chalcopyrite ZnSiAs2 (I-42d), -3% (100) biaxial strain; mBJ; calculated bandgap: 1.48 eV [experimental value: unstrained ZnSiAs2 (chalcopyrite, I-42d): band gap = 1.74 eV (300 K)]
tetragonal KLaHf2O6 (P4/mmm); HSE06; calculated bandgap: 5.00 eV